First-principles data

Within PBEsol, CoAg2Sn4 (space group C2/m) (on the lattice of PdAg2Sn4) is found to have a calculated bandgap energy of 0.00 eV.
Within HSE06, cubic ZnO2 (+1.5% axial strain in the [111] direction) is found to have a volume of 9.8 Å^3/atom.
Ga3Al3Sb2PAs3 (space group No. 8) (uniaxial strain ∥ [100]: +3%, transverse dimensions constant) was studied in GW (G0W0@r2SCAN), where its calculated bandgap energy equals 1.55 eV.
ramsdellite-type TiO2 was studied in GW (G0W0@r2SCAN), where its calculated bandgap energy equals 4.12 eV. When TiO2 (phase not stated) is measured, the band gap is 3.03 eV (0 K).
Mn3Cu3Se8 (space group R-3m) (spins 120° order) was studied in PBEsol, where its highest spin magnetic moment among all atomic sites equals 2.580 μ_B, its ΔE vs. the calculation with initially parallel spins equals 28.44 meV per Mn atom and its density of states within about 0.4 eV of the Fermi energy equals 0.586 states/eV per atom.
Within LDA, B3 BeTe is found to have a volume of 21.6 Å^3/atom.
Within HSE06+BSE, C7H8S (space group No. 4) (under 2 GPa) is found to have a ground-state direct-exciton binding energy of 0.856 eV and a refractive index at λ = 589 nm from the Bethe–Salpeter equation of 1.935.
Within LDA, YSi2 (space group No. 63) (remark: doubtful: it includes the strain energy of another functional's geometry) is found to have an E_f of -0.57 eV/atom.
Within LAK, Pb2BiInS5 (space group No. 36) (remark: doubtful: it includes the strain energy of another functional's geometry) is found to have an E_f of -0.70 eV/atom.
Within r²SCAN, La4SiSbTe2 (space group Imma) is found to have a volume of 33.6 Å^3/atom.
Ru5Co3 (space group No. 229) was studied in MS-B86bl (remark: doubtful), where its net magnetic moment μ equals 1.35 μB/atom.
Cr3Mo3Ge2 (space group No. 155) was studied in MACE-MPA-0 (machine-learned potential), where its volume equals 13.9 Å^3/atom.
AgCo2Sn4 (space group R-3m) was studied in PET-OMat-S (machine-learned potential), where its elastic stiffness coefficient c44 equals 34.06 GPa, its Poisson's ratio νH in the Hill approximation equals 0.322, its isotropic aggregate VP equals 3.882 km s⁻¹, its vt (polycrystal) equals 1.990 km s⁻¹ and its Debye temperature ΘD from the average sound velocity equals 243.7 K.
Within PBEsol, GeSi5 (space group No. 13) (under biaxial strain of +3% in the (001) plane) is found to have a volume of 21.1 Å^3/atom.
Within r2SCAN+D3(BJ), C6Cl4O2 (space group P21/c) (at 3 GPa) is found to have a hole effective mass (harmonic mean over directions) of 1.731 m_0.
tetradymite-type Bi2Te2Se (-0.75% axial strain in the [1-100] direction) was studied in r2SCAN+D3(BJ), where its calculated direct gap Eg,dir equals 0.570 eV. In experiments on Bi2Te2Se (R-3m), the band gap is 0.3 eV (n-type).